DFT results

Within PET-OMAD-S (machine-learned potential), PtTi (space group C2/m, monoclinic) is found to have a ΔE relative to P213 of -6.09 meV/atom. Within WC, FeSi (space group P6_3/mmc, hexagonal) (initial structure: NiAs type) (remark: doubtful: it includes the strain energy of another functional's geometry) is found to have a ΔE relative to P213 of 184.1 meV/atom. Within WC, TaGe (space group P6_3/mmc, hexagonal) (remark: doubtful: it includes the strain energy of another functional's geometry) is found to have a ΔE relative to P213 of 172.3 meV/atom. NiGe (space group I4/mmm, tetragonal) was studied in RPA@r2SCAN, where its ΔE relative to P213 equals -29.02 meV/atom. Within WC, SrPtPb (space group P-6m2, hexagonal) (remark: doubtful: it includes the strain energy of another functional's geometry) is found to have a ΔE relative to P213 of -35.61 meV/atom. Within MACE-MPA-0 (machine-learned potential), CO (space group F-43m, cubic) (remark: doubtful: it includes the strain energy of another functional's geometry) is found to have a ΔE relative to P213 of 2586 meV/atom. Within PET-OMat-S (machine-learned potential), VSi (space group Fm-3m) is found to have a ΔE relative to P213 of 428.1 meV/atom.